First-principles data

Task: estimate the HSE06 on r²SCAN geometries result for cubic ZnS (F-43m) containing 1.6×10²¹ cm⁻³ substitutional I on S sites (6.25% site fraction) (periodic array of neutral dopants, at the undoped r2SCAN lattice, no spin-orbit coupling) (remark: this method missed its lab check).
Answer: theoretical change in the band gap on doping (between the host-like band edges) -0.257 eV

Q: What does HSE06 on r²SCAN geometries give for β-Ga2O3 (C2/m) with Ta on 8.33% of the Ga sites (3.2×10²¹ cm⁻³) (periodic array of neutral dopants, site beside 6 O, at the undoped r2SCAN lattice, site symmetry m, no spin-orbit coupling) (remark: this method missed its lab check; dopant states pin the Fermi level, so the carrier count is an estimate)?
A: The theoretical change in the band gap on doping (between the host-like band edges) is 0.129 eV.

Task: estimate the TASK on r²SCAN geometries result for GaN (P63mc) with F on 1.39% of the N sites (6.1×10²⁰ cm⁻³) (periodic array of neutral dopants, at the undoped r2SCAN lattice, site symmetry m, no spin-orbit coupling) (remark: not checked against measurements; another form is close in energy, and other methods may prefer it; other states lie between the host-like edges).
Answer: theoretical change in the band gap on doping (between the host-like band edges) 0.194 eV

Q: What does TASK on r²SCAN geometries give for Si3Ge (P-4m2) with Pb on 1.04% of the Si sites (3.8×10²⁰ cm⁻³) (ordered alloy, periodic array of neutral dopants, site beside 2 Si and 2 Ge, at the undoped r2SCAN lattice, site symmetry mm2, no spin-orbit coupling) (remark: the same calculation in HSE06 missed its lab check; another form is close in energy, and other methods may prefer it)?
A: The theoretical change in the band gap on doping (between the host-like band edges) is -0.034 eV.

Q: What does LAK on r²SCAN geometries give for heavily doped GaSb (F-43m) with 1.56% substitution of Sb by C ([C] = 2.7×10²⁰ cm⁻³) (periodic array of neutral dopants, at the undoped r2SCAN+rVV10 lattice, no spin-orbit coupling) (remark: the same calculation in HSE06 missed its lab check)?
A: The theoretical change in the band gap on doping (between the host-like band edges) is -0.116 eV.

Task: estimate the r²SCAN on r²SCAN+rVV10 geometries result for 2H-MoSe2 (P63/mmc) with O on 2.08% of the Se sites (6.7×10²⁰ cm⁻³) (bulk layered crystal, periodic array of neutral dopants, at the undoped r2SCAN+rVV10 lattice, no spin-orbit coupling) (remark: the same calculation in HSE06 missed its lab check).
Answer: theoretical change in the band gap on doping (between the host-like band edges) -0.011 eV

Q: What does LAK on r²SCAN+rVV10 geometries give for 2H-MoTe₂ (space group P63/mmc) with W replacing 4.17% of the Mo atoms (5.4×10²⁰ cm⁻³) (bulk layered crystal, periodic array of neutral dopants, at the undoped r2SCAN+rVV10 lattice, no spin-orbit coupling) (remark: the same calculation in HSE06 missed its lab check)?
A: The theoretical change in the band gap on doping (between the host-like band edges) is 0.005 eV.

Q: What does TASK on r²SCAN geometries give for cubic In₂O₃ (space group Ia-3) in which B replaces 3.12% of the In atoms (9.5×10²⁰ cm⁻³) (periodic array of neutral dopants, site beside 6 O, at the undoped r2SCAN lattice, site symmetry 1, no spin-orbit coupling) (remark: the same calculation in HSE06 missed its lab check; another form is close in energy, and other methods may prefer it; other states lie between the host-like edges)?
A: The theoretical change in the band gap on doping (between the host-like band edges) is 0.012 eV.

Q: What does LAK on r²SCAN geometries give for InGaZnO4 (R3m) with Se on 11.1% of the Ga sites (1.4×10²¹ cm⁻³) (crystal with Ga and Zn in separate layers, periodic array of neutral dopants, at the undoped r2SCAN lattice, site symmetry m, no spin-orbit coupling) (remark: not checked against measurements; another form is close in energy, and other methods may prefer it; other states lie between the host-like edges)?
A: The theoretical change in the band gap on doping (between the host-like band edges) is 0.384 eV.

Task: estimate the HSE06 on r²SCAN geometries result for InAlP2 (P-4m2) with Mg on 6.25% of the Al sites (6.8×10²⁰ cm⁻³) (ordered alloy, periodic array of neutral dopants, at the undoped r2SCAN lattice, no spin-orbit coupling) (remark: this method missed its lab check).
Answer: theoretical change in the band gap on doping (between the host-like band edges) -0.027 eV

Task: estimate the r²SCAN on r²SCAN+rVV10 geometries result for 2H-WSe2 (P63/mmc) with P on 1% of the Se sites (3.2×10²⁰ cm⁻³) (bulk layered crystal, periodic array of neutral dopants, at the undoped r2SCAN+rVV10 lattice, no spin-orbit coupling) (remark: the same calculation in HSE06 missed its lab check).
Answer: theoretical change in the band gap on doping (between the host-like band edges) -0.048 eV

Task: estimate the TASK on r²SCAN+rVV10 geometries result for 2H-MoSe2 (P63/mmc) with Sn on 4.17% of the Mo sites (6.7×10²⁰ cm⁻³) (bulk layered crystal, periodic array of neutral dopants, at the undoped r2SCAN+rVV10 lattice, no spin-orbit coupling) (remark: not checked against measurements).
Answer: theoretical change in the band gap on doping (between the host-like band edges) 0.063 eV